## an extra Li atom in amorphous Y2Si2O7, Fermi level at mid-gap
HSE06 on r²SCAN geometries results
remark: not checked against measurements; a learned potential made the glass
ground-state charge state: 1 e

## interstitial La impurity in a-Si:H with hydrogen concentration of 10 at.%, Fermi level at mid-gap
PBEsol on r²SCAN geometries results
remark: not checked against measurements; a learned potential made the glass
ground-state charge state: 1 e

## interstitial Sc in amorphous InGaZnO$_4$, Fermi level at mid-gap
r2SCAN meta-GGA results
remark: not checked against measurements; a learned potential made the glass
ground-state charge state: 3 e

## Si (Fd-3m), N on Si's site at the 90° Shockley partial, Burgers vector 1/6⟨112⟩, line along ⟨110⟩, glide plane (111), core structure: glide set, with the double-period reconstruction, one defect per 15.4 Å of line
HSE06 on r²SCAN geometries results
remark: not checked against measurements
equilibrium charge state q at the dislocation core for E$_F$ = E$_{VBM}$ + E$_g$/2: 0.00 e
most stable charge state in the bulk with the Fermi level at mid-gap: 0.00 e
charge transition level ε(+1/0) at the dislocation core, relative to the bulk VBM: 0.44 eV
charge transition level ε(0/-1) at the dislocation core, relative to the bulk VBM: 0.70 eV
charge transition level ε(+1/0) in the bulk, relative to the VBM: 0.45 eV
charge transition level ε(0/-1) in the bulk, relative to the VBM: 0.94 eV